Calculated properties

Calculations on Cd2LuSbO6 [C2/m] with DFT (PBEsol) yield a median optical transition energy of 7.768 eV. Calculations on KNiO6I [No. 149] (+2.4% uniaxial deformation along [0001], cell otherwise fixed) with r2SCAN meta-GGA yield a median optical transition energy of 3.999 eV, an E_strained − E_unstrained of 0.967 meV atom⁻¹ and an applied uniaxial stress (σ > 0 for tension) of 1.321 GPa. Calculations on ordered Hg0.5Zn0.5S0.5Se0.5 [No. 186] with Hartree-Fock yield a median optical transition energy of 12.92 eV. With Hartree-Fock, we obtain for Na3Ag3As2 [No. 166] a median optical transition energy of 8.295 eV. Calculations on hexagonal calcium dihydride (initial symmetry P63/mmc) with DFT-LDA yield a median optical transition energy of 4.845 eV. With HSE06+BSE, we obtain for TlGaCl6 [No. 5] a median optical transition energy of 8.062 eV. Calculations on Pd2Se3 [No. 63] with rev-vdW-DF2 yield a median optical transition energy of 2.128 eV. With r2SCAN+D3(BJ), we obtain for HfO3 [No. 63] ((010) in-plane biaxial strain of +0.5%) a median optical transition energy of 10.04 eV, an E_strained − E_unstrained of 0.502 meV atom⁻¹ and a mean biaxial stress (tension positive) of 1.734 GPa. With mBJ, we obtain for β-silver gallate (under +5.4% shear between [001] and [010]) a median optical transition energy of 10.04 eV. Calculations on InWN3 [No. 26] (using the YWN3 cell parameters) with RS-DDH yield a median optical transition energy of 4.300 eV. With M06, we obtain for K2LiScBr6 [I4/m] a median optical transition energy of 10.39 eV. With LAK, we obtain for trilithium arsenate [No. 218] a median optical transition energy of 11.41 eV. With r2SCAN meta-GGA, we obtain for Zn5CdSiO8 [No. 71] a median optical transition energy of 9.107 eV. With DFT (PBEsol), we obtain for MgLi2SiS4 [No. 121] (using the MgLi2SiSe4 cell parameters) a median optical transition energy of 6.614 eV. Calculations on Li4CdN2 [No. 12] (ε_biax = +2.4% in the (0001) plane, all other strains zero) with HSE06+BSE yield a median optical transition energy of 4.200 eV. Calculations on KNbO3 [Pm-3m] (-1% uniaxial strain along [001]) with DFT (PBEsol) yield a median optical transition energy of 5.130 eV, an E_strained − E_unstrained of 1.666 meV atom⁻¹ and an applied uniaxial stress (σ > 0 for tension) of -4.100 GPa.